With r2SCAN+rVV10, we obtain for Sr6Bi3O in Cmc21 a volume of 39.1 Å³/atom.

Calculations on SbO2(OH) in P-1 with r2SCAN+D4 yield a volume of 11.3 Å³/atom.